crystal & case & functional & remark & result \\
\hline
bond-breaking step RuOF4* → RuF4* + O* on fluorine-precovered ruthenium (0001), 11.8 F nm⁻² & A = 1.02 nm² & rev-vdW-DF2 & this method missed its lab check on clean surfaces' barriers & transition-state energy relative to the adsorbed reactant 1.18 eV; transition-state energy referenced to the vapor-phase reactant 0.94 eV \\
the reaction CHCHCCHCHCHCCH* → CHCCHCHCHCCH* + CH* on Rh(100) & - & optB88-vdW//rev-vdW-DF2 & the same calculation in rev-vdW-DF2 missed its lab check & transition-state energy relative to the adsorbed reactant 1.27 eV \\
CH$_3$CCH$_3$* → CH$_3$CCH$_2$* + H*, Al/Cu-terminated θ-CuAl$_2$(101) & - & r2SCAN+rVV10//rev-vdW-DF2 & the same calculation in rev-vdW-DF2 missed its lab check & transition-state energy relative to the adsorbed reactant 0.93 eV \\
the reaction CH3CH2I* → CH2CH2I* + H* on Ir(111) precovered with 1.9 (Cp) per nm² & 1.61 nm² cell & rev-vdW-DF2 & this method missed its lab check on clean surfaces' barriers; the layer has a lower arrangement that the search missed; further bonds break past the saddle & transition-state energy relative to the adsorbed reactant 0.27 eV; reverse barrier referenced to the products adsorbed separately 0.44 eV \\
breakup of surface-bound (CH3)2NNH2 into adsorbed N(CH3)2 and NH2 fragments on the (110) face of molybdenum already carrying 10.7 NH per square nanometer & A = 1.12 nm² & optB88-vdW//rev-vdW-DF2 & the same calculation in rev-vdW-DF2 missed its lab check on clean surfaces' barriers; further bonds break past the saddle & transition-state energy relative to the adsorbed reactant 0.72 eV \\
Ru–ligand bond scission on Al/Ru-terminated RuAl(110) (Ru(cyclo[CCHCHCHCHCH])* → Ru* + cyclo[CCHCHCHCHCH]*) & - & RPBE//rev-vdW-DF2 & an adsorbate's ring lies on the surface, and has nearly left its metal; the saddle has no imaginary mode on a rigid slab & transition-state energy relative to the adsorbed reactant 1.53 eV \\
the reaction Co(CH2CHCH2)(CO)3* → Co(CO)3* + CH2CHCH2* on Si-terminated CoSi2(111) precovered with 8.1 Cl per nm² & 1.49 nm² cell & RPBE//rev-vdW-DF2 & the surface itself rearranges; a lower path may have been missed; the reactant is unbound in this method, so this means little & transition-state energy relative to the adsorbed reactant 3.20 eV \\